{"formula": "ReNiPdSe6", "sg": "P312, #149", "case": "lattice fixed to that of MnNiPdSe6", "xc": "rVV10", "softest optical mode frequency at q = 0 (negative if unstable) [cm-1]": -60.12}